First-principles data

When Mg2CuSi2 (C2/m) is calculated with DFT-r2SCAN, the real part of the relative permittivity at 633 nm is 9.2 and the imaginary part of the relative permittivity at 633 nm is 19.

When cubic TiVMoRh (F-43m) is calculated with DFT-r2SCAN, the real part of the relative permittivity at 633 nm is -6.2 and the imaginary part of the relative permittivity at 633 nm is 47.

We ran DFT-r2SCAN on tetragonal BaAu2Ge2 (I4/mmm) and found that its real part of the relative permittivity at 633 nm is 5.5 and its imaginary part of the relative permittivity at 633 nm is 14.

We ran r²SCAN+rVV10 on tetragonal BiSn4Se5 (I4) and found that its real part of the relative permittivity at 633 nm is 10 and its imaginary part of the relative permittivity at 633 nm is 38.